Computed values

With PBEsol, we obtain for bismuth oxyselenide (Bi2O2Se) in I4/mmm, tetragonal (-1.6% isotropic strain within the (001) plane) a ΔE vs. the undeformed cell of 6.614 meV per atom and a half-trace of the in-plane stress tensor (compression negative) of -3.534 GPa.
Calculations on BaTiO3 in Amm2 (-1% biaxial strain in the (010) plane) with PET-OMAD-S+D3(BJ) (machine-learned potential) yield a ΔE vs. the undeformed cell of 2.701 meV per atom and a half-trace of the in-plane stress tensor (compression negative) of -3.617 GPa.
With PBE, we obtain for tetragonal lead titanate (+1% isotropic strain within the (001) plane) a ΔE vs. the undeformed cell of 1.369 meV per atom and a half-trace of the in-plane stress tensor (compression negative) of 1.476 GPa.
Calculations on NiPt2Fe in Pmmm, orthorhombic (+2.4% strain along [001], no Poisson relaxation) with MACE-MPA-0 (machine-learned potential) yield a ΔE vs. the undeformed cell of 8.434 meV per atom and a σ_uniaxial (tensile > 0) of 7.757 GPa.